Computed values

At the HSE06 level, carbon substituting for aluminum next to chlorine substituting for oxygen in alpha-alumina [No. 167] (charge +1, spin 1/2, about C1 symmetry, nucleus: Al with 6 O at 1.81 to 2.04 Å, 3.03 Å from the atom with the most spin) (remark: the isotropic part lacks core polarization) shows a ²⁷Al isotropic hyperfine coupling constant of 18.7 MHz and a ²⁷Al dipolar hyperfine coupling b (A∥ = a_iso + 2b) of 1.76 MHz.

At the PBEsol level, the band of the Ti-Cl stretch of Cl bonded to Mo and Ti (one mode per cell) at the reacting site before the step TiCl3* → TiCl2* + Cl* (earlier: TiCl4 dissociates at its bond to Cl) on bare Mo(110) (1.1 nm² cell) (remark: not checked against measurements) shows an IR band intensity per simulation cell (electric field along the surface normal) of 2.7 km/mol.

According to PBEsol ΔSCF on HSE06 geometries, an O atom (bonded to 1 B at 1.36 Å and 1 Si at 1.62 Å with an angle of 130°; bonded to the added B; 5.2 Å into the amorphous SiO2 from the interface) at a Si dangling bond (backed by three O) with B in place of the Si (charge 0; 4.1 Å into the amorphous SiO2 from the interface) in a stack of Si(110)–SiO₂ interface (remark: atoms' shifts narrowly missed their lab check; one small model of the interface) has a core-level shift (CLS) of O 1s from its mean binding energy inside the pristine (defect-free) amorphous SiO₂ of 0.12 eV, an O 1s core-level shift in the initial-state approximation, relative to the average for atoms inside the amorphous SiO₂ in the absence of the defect of 0.05 eV and an O 1s final-state shift, referenced to the mean peak position in the interior of the pristine amorphous SiO₂ of 0.07 eV.

At the HSE06 on r²SCAN geometries level, an O atom (bonded to 3 In; 3.77 Å from the defect) at an O vacancy holding two H (charge 0; as two H on metals; the missing O was bonded to 3 In and 1 Ga; nearest metals In at 2.1 Å, Ga at 2.2 Å, In at 2.4 Å, In at 2.4 Å and Ga at 3.7 Å) in amorphous indium gallium zinc oxide with an atomic ratio of In:Ga:Zn = 3:2:1 (remark: such values missed their lab check; a learned potential made the glass) shows a ¹⁷O NMR quadrupolar coupling parameter C_Q of 2.55 MHz.

According to r²SCAN ΔSCF on r²SCAN+rVV10 geometries, a Sn atom (bonded to 4 W of the surface) of reacted SnCl4 (split into Sn (on W) and 4 × Cl (on W)) on pristine W(110) (surface coverage 0.88 nm⁻²) (remark: not checked against measurements; other products may be lower) has a XPS chemical shift of Sn 3d5/2 vs. Sn bonded to 4 Cl in SnCl₄(g) (adsorbate-free surface work function added) of -6.04 eV, an initial-state Sn 3d5/2 binding energy shift (vs. Sn bound to 4 Cl in gaseous SnCl₄, work function of the adsorbate-free surface added) of -2.64 eV and a final-state (FS) term of the Sn 3d5/2 CLS (ref. Sn bound to 4 Cl in SnCl₄ gas, adsorbate-free surface WF added) of -3.40 eV.

According to ωB97M-V/SMD//B3LYP-D4 with 12 explicit outer waters, [Cd(C₂H₃O₂)(OH)(H₂O)₃] in water (octahedral, singlet, ligand bound by 2 carboxyl O; ligand, in any protonation state: acetate) has a total IAO charge on the outer water molecules of -0.04 e.

According to PBE0-D3(BJ)//ωB97X-D3(BJ), the gas-phase ion-pair formation e⁻ + PMe2(SiMe3) → PMe(SiMe3)⁺ (rearranged) + CH3⁻ + e⁻ (remark: not checked against measurements) has a minimum energy thermochemically required for the reaction at 0 K of 9.99 eV.

According to LAK on r²SCAN+rVV10 geometries, 2H-MoTe₂ (P63/mmc) with a substitutional Br_Te density of 4.1×10²⁰ cm⁻³ (1.56% of the Te sublattice) (bulk van der Waals crystal, ordered neutral dopants, lattice fixed at undoped-host r2SCAN+rVV10 values, 3m site, without spin-orbit coupling) (remark: not checked against measurements; another form is close in energy, and other methods may prefer it) has a dopant-induced VB edge shift (host-core reference) of -0.016 eV, a spectral weight PKm(k) of the valence band edge state of 99 %, a fraction of the valence band edge state on bromine of 0.1 %, a valence-band-edge spin splitting ΔEv (minority − majority) of 0.013 eV, a ΔEC on doping (host-core aligned) of -0.036 eV and a spectral weight retained by the conduction band edge of 88 %.

At the ωB97M-V/SMD//B3LYP-D4 level, the intermediate in the aqueous cleavage of the Si-N bond of Si(OPO(OH)2)(OH)2-NHSiH3 (a cluster model of nitride in phosphoric acid) by F⁻ with NH4⁺ (3 further explicit waters, etchant at 1 mol/L, its parts already together, associative path; at this point: adduct) shows a Wiberg bond index of the Si–N bond to the leaving group of 0.42, a q_IAO(central Si) of 1.90 e, a leaving N atom charge (IAO) of -0.95 e and a Wiberg bond index (WBI) for the new Si-F bond of 0.52.

According to r²SCAN with HSE06 band edges, scandium substituting for barium in rhombohedral barium titanate (remark: a further charge may be stable; this method missed its lab check) has a highest stable charge state of 1 e and a lowest stable charge state of 0.00 e.

At the PBEsol level, one Ti adatom on the Cu(100) surface biaxially compressed by 1.5% (remark: the same calculation in r2SCAN+rVV10 missed its lab check on metal adatoms) shows an Ead, free-atom reference (negative for exothermic adsorption) of -4.130 eV.

At the ωB97M-V/SMD//B3LYP-D4 with no outer waters level, [Cu(NH₂OH)₃]+ in water (trigonal planar, singlet, ligand bound by 3 amine N, protonated at O on N ×3; ligand, in any protonation state: hydroxylamine) shows an IAO charge on Cu of 0.74 e, an average IAO charge per NH₂OH ligand of 0.09 e and an intrinsic atomic orbital (IAO) charge of the most positive hydrogen of 0.424 e.

At the PBEsol at r²SCAN's lattice level, lithium substituting for zinc next to silicon substituting for zinc in wurtzite zinc oxide (charge +1, Cs symmetry, local vibrational mode: the 2nd highest of 8 found about its light atoms, mainly a stretch of O-Si) (remark: its lab check passed, but had no case like this; further local modes may be missing) shows a wave number within the harmonic approximation of 793 cm⁻¹.

According to r²SCAN molecular dynamics, one impact of a neutral 35 eV Ar atom on reconstructed F-terminated a-SiO₂ surface (impacting along the normal, in-plane distances 0.56 Å from F (1.4 Å below the top) and 0.92 Å from Si (2.3 Å below the top), at 0 K, when the force on the projectile peaks) (remark: the slab is thin for this impact; one trajectory, not a mean; a learned potential made the glass) has a depth of the projectile relative to the highest host atom (positive below, negative above) of 0.25 Å.

According to HSE06-D3(BJ)//r²SCAN+rVV10, the reaction AlCl3* → Al vacancy + AlCl3(g) at a top Al atom (originally bonded to 6 F) on α-AlF3(01-12) at its sixfold site (1.92 nm² cell) (remark: not checked against measurements; a state may be metastable) has an etch product desorption energy of 3.65 eV.

At the HSE06 level, strontium substituting for hafnium next to tungsten substituting for hafnium in monoclinic hafnium oxide (charge -1, spin 1/2, about C1 symmetry, nucleus: Sr with 7 O at 2.28 to 2.46 Å, part of the defect, 3.32 Å from the atom with the most spin) (remark: the isotropic part lacks core polarization) shows an isotropic hyperfine interaction constant A_iso for ⁸⁷Sr of -1.88 MHz and a dipolar hyperfine coupling constant T of ⁸⁷Sr (A∥ = a_iso + 2T) of -0.24 MHz.

At the HSE06 level, hafnium substituting for yttrium next to nitrogen substituting for oxygen in cubic yttrium oxide [No. 206] (charge -1, spin 1/2, on the Y site with 6 O at a mean 2.28 Å, about C1 symmetry, nucleus: O with 4 Y at 2.22 to 2.29 Å, 4.16 Å from the atom with the most spin) shows a p contribution to the site's PAW-sphere spin magnetisation of 0.013 electrons.

At the PBEsol at r²SCAN's lattice level, interstitial carbon in zinc-blende gallium arsenide (charge state +1, C_2v symmetry) shows a bond length r(C–Ga) at the defect centre (64-site cell, one-point Brillouin-zone sampling) of 1.888 Å.

At the HSE06 level, Hf on In's site near the interface of amorphous HfO2 on amorphous In2O3 (3.0 Å into the amorphous In2O3 from interface 1, at a site bonded to 6 O) (remark: one site in one model; a metastable level; the glass itself may hold the carrier; includes a wider rearrangement of the stack; involves a charge at which the stack's own anions bond to each other; not converged with the cell's size) shows a Fermi level above the amorphous In₂O₃ VBM at which charge states +3 and +2 have equal formation energy of 1.63 eV, a conduction band minimum of amorphous In₂O₃ minus the (+3/+2) charge transition level of 0.41 eV, a Fermi level above the amorphous HfO₂ VBM at which charge states +3 and +2 have equal formation energy of 1.88 eV and a conduction band minimum of amorphous HfO₂ minus the (+3/+2) charge transition level of 3.68 eV.

According to ωB97X-D3(BJ), the post-reaction complex of the gas-phase ligand exchange Pt(acac)2 + BCl₃ → Pt(acac)Cl + BCl₂OC(CH₃)(CHC(CH₃)(O)) (singlet; acac: acetylacetonate) has a B–O distance (bond formed in the reaction) of 1.46 Å and a Mayer bond order of the new B–O bond made by the reaction of 2.00.

According to RPBE//r²SCAN+rVV10, the reaction H2O → OH* + H* (dissociative adsorption) on bare Ge(100)-p(2×2), buckled-dimer reconstruction (A = 1.28 nm² per surface cell) (remark: not checked against measurements) has an E_ads before reaction (negative = bound) of -0.19 eV, an overall reaction energy, from the separated reactants to the product of -0.44 eV and a reaction energy ΔE, separated reactants → product, at the most favorable site found of -0.63 eV.

At the LDA level, Ca:HfO₂ in the antipolar Pbca phase, 6.25 cation% Ca, with compensating V_O on 3.12% of O sites (-2% biaxial strain relative to the polar phase's (001) plane, lowest-energy orientation for this phase, one Hf₃₀Ca₂O₆₂ SQS cell) (remark: not checked against measurements) shows a shortest pseudocubic lattice parameter of 4.881 Å, an intermediate pseudo-cubic cell parameter of 5.086 Å and a maximum pseudocubic lattice parameter of 5.205 Å.

According to ωB97M-V//r²SCAN+rVV10, the reaction O-SnMe(NMe2)2* + H2O → O-SnMe(NMe2)(OH)* + HNMe2 (co-reactant's ligand exchange; following O-H* + SnMe(NMe2)3 → O-SnMe(NMe2)2* + HNMe2; the grafted Sn is bonded to one O and one OH of the surface) on β-phase Ga₂O₃(010) surface after hydroxylation, with areal densities of 5.8 nm⁻² for terminal OH and 5.8 nm⁻² for bridging OH (A = 1.37 nm² per surface cell) (remark: not checked against measurements) has an E_ads before reaction (negative = bound) of -0.79 eV, an energy of the separated products relative to the separated reactants of -0.78 eV, an E_rxn at the most stable site found (separated products vs. separated reactants) of -0.95 eV and a reaction energy to the adsorbed product state, referenced to the separated reactants, before desorption of -0.54 eV.

According to r²SCAN + T-matrix and Boltzmann transport, boron substituting for zinc in zinc telluride [No. 216] (+1 charge state, 1 × 10²⁰ defects per cm³, excluding phonon scattering by free carriers) (remark: this method missed its lab check on dopants that give free carriers) has an average phonon-defect relaxation rate 1/τ at 0.5 THz, mass mismatch only of 0.016 ns⁻¹, an average phonon-defect relaxation rate 1/τ at 1 THz, mass mismatch only of 0.36 ns⁻¹, an average phonon-defect relaxation rate 1/τ at 1.5 THz, mass mismatch only of 4.1 ns⁻¹ and an average phonon-defect relaxation rate 1/τ at 2 THz, mass mismatch only of 19 ns⁻¹.